Simulation summary

RPBE ΔSCF on r2SCAN+rVV10 geometries gives a C atom (in CH3; bonded to 3 H, and to 3 Ta of the surface; one of 2 alike) of the adsorbed product of the step AlMe2* → AlMe* + Me* (earlier: AlMe3 monomer dissociates at its bond to Me) on pristine tantalum (110) substrate (surface coverage 0.81 nm⁻²) (remark: not checked against measurements; the product may have lower forms) a core-level C 1s binding-energy shift (relative to C bonded to 3 H and Al in gaseous AlMe3, after adding the adsorbate-free surface's work function) of -0.65 eV.
r2SCAN+rVV10 gives a surface Zn atom (bonded to 3 O, and to N of the adsorbate; 1.2 Å below the adsorbate-free surface's top heavy atom; one of 2 alike) beside intact adsorbed SiMe2(NMe2)2 on hydroxylated (0001) surface of wurtzite ZnO with 5.6 bridging OH groups per nm² (surface coverage 0.92 nm⁻²) (remark: the slab has an unscreened polarization field; a bond of the surface opens) a shortest bond length Zn-O of 1.96 Å, a longest bond length Zn-O of 2.00 Å and a bond length Zn-N (to the adsorbate) of 2.11 Å.
transition-state theory on HSE06-D3(BJ)//r2SCAN+rVV10 gives the reaction O-W(NtBu)2(NMe2)* + H2O2 → O-W(NtBu)2(OOH)* + HNMe2 (co-reactant's ligand exchange; following O-H* + W(NtBu)2(NMe2)2 → O-W(NtBu)2(NMe2)* + HNMe2; the grafted W is bonded to one O of the surface) on low-cristobalite SiO2(101) carrying 4.9 single (Q³) SiOH groups per 100 Å² (cell area 1.63 nm²) (remark: r2SCAN+rVV10 missed its lab check on barriers; the products lie above the transition state) a log10 of the rate of crossing the barrier in s⁻¹ (from the gas at 1 Torr, per free site, 100 °C) of 1.1, a log10 of the rate of crossing the barrier in s⁻¹ (from the gas at 1 Torr, per free site, 200 °C) of 0.8, a log10 of the rate of crossing the barrier in s⁻¹ (from the gas at 1 Torr, per free site, 300 °C) of 0.6, a log10 of the rate of crossing the barrier in s⁻¹ (from the gas at 1 Torr, per free site, 400 °C) of 0.5, a log10 of the rate constant of crossing the barrier in s⁻¹ (from the adsorbed state, 100 °C) of 3.9 and a log10 of the rate constant of crossing the barrier in s⁻¹ (from the adsorbed state, 200 °C) of 5.6.
r2SCAN gives one impact of a neutral 25 eV Cl atom on single layer of MoS2 (normal incidence, impact line 1.44 Å from one top S atom and 1.89 Å from another top S atom, slab at 0 K, at peak force on the projectile) (remark: not checked against measurements; one trajectory, not a mean) a potential energy (relative to the slab at rest and the projectile far away) of 9.84 eV.
RPBE//rev-vdW-DF2 predicts that CCCH2CH2CHO adsorbed on the Ir (100) facet (remark: the same calculation in rev-vdW-DF2 missed its lab check) has a formation energy (against CH4(g), H2O(g) and H2(g)) of 6.24 eV.
transition-state theory on RPBE with r2SCAN+rVV10's prefactor gives a single Mo atom adsorbed at the B step edge (triangular microfacet) of Os(0001) (remark: the same calculation in r2SCAN+rVV10 missed its lab check on barriers) a rate per path of hopping on the terrace (25 °C) of 55 s⁻¹, a rate per path of hopping on the terrace (100 °C) of 8100 s⁻¹, a rate per path of hopping on the terrace (250 °C) of 2.4e+06 s⁻¹ and a rate per path of hopping on the terrace (400 °C) of 5.5e+07 s⁻¹.
r2SCAN gives substitutional Cl on a Si site at the C54 TiSi2(001)/N-terminated TiN(111) coincidence interface (one solute atom in 1.38 nm², cells matched 7:19 at the surfaces, in-plane twist 4.2°, TiN strains -3.1% and -3.6%, abc setting ordered shortest to longest) (remark: this method missed its lab check; an idealized interface, with no sites tried inside the TiN; may depend strongly on the coverage; the host has moments that may be an artifact; the conductor would break within itself first; the fracture surfaces are metastable) a Rice-Wang change in the work of separation per solute atom (negative if embrittling) (solute on the TiSi2 fracture surface) of -2.43 eV and a change in the work of separation per area (solute on the TiSi2 fracture surface) of -0.28 J/m².
r2SCAN+rVV10 predicts that O-precovered Ru(0001) (θ_O = 0.25 ML, hcp hollows, 2×2) with F adsorbed at 15.9 atoms/nm² (1.01 nm² supercell) (remark: a rebuilt layer, which a real surface needn't reach) has a number of broken back bonds in the cell of 20.
r2SCAN+rVV10 predicts that acetic acid adsorbed on hydroxylated tetragonal SrTiO3(001), SrO-ended, with 3.3 OH that bridge two Sr and 3.3 lattice OH per nm² (associative (non-dissociative) adsorption at 0.83 nm⁻²) (remark: the real surface's reconstruction is left out; the surface is metastable, as it has a lower form; at best metastable, as a reacted form is lower in r2SCAN+rVV10; a bond of the surface opens) has a net Bader charge on the adsorbate of -0.33 e and a vacuum level shift on adsorption of 0.57 eV.
r2SCAN gives C2/m β-Ga2O3 with 8.33% P-for-Ga substitution (3.2×10²¹ dopants per cm³) (ordered array of neutral impurities, 4 nearest-neighbor O, pure host's r2SCAN lattice, local symmetry Cs, spin-orbit coupling neglected) (remark: not checked against measurements; another form is close in energy, and other methods may prefer it; the conduction band edge is ill-defined) a shift on doping of the lowest level into which the conduction band edge splits of -1.549 eV, a spectral weight of the lowest level into which the conduction band edge splits of 25 %, a shift on doping of the second-lowest level into which the conduction band edge splits of 0.510 eV and a spectral weight of the second-lowest level into which the conduction band edge splits of 68 %.
rev-vdW-DF2 gives cleavage of Si2Cl6* into SiCl2SiCl3* + Cl* on a CoSi2(111) slab terminated by Si and pre-covered by 3.4 acac per nm² (1.49 nm² cell, acac: acetylacetonate) (remark: this method missed its lab check on clean surfaces' barriers; the layer has a lower arrangement that the search missed; counts from the reactant's rearranged layer; the top may be too high, as its layer is in a higher form than the reactant's; the barrier may be too low, as DFT didn't follow the whole path) an energy of the transition state relative to the gas-phase reactant of 0.56 eV.
r2SCAN ΔSCF on r2SCAN+rVV10 geometries predicts that an F atom (bonded to Ta of the surface) of adsorbed atomic F on clean, distorted cubic TaN(100) surface (surface coverage 0.65 nm⁻²) (remark: its lab check passed, but had no case like this; the thin slab distorts; the surface is metastable, as it has a lower form; the slab is probably too thin, so it may be 0.4 eV off) has a core-level F 1s binding energy (from the Fermi level, calibrated to one measured line) of 684.34 eV.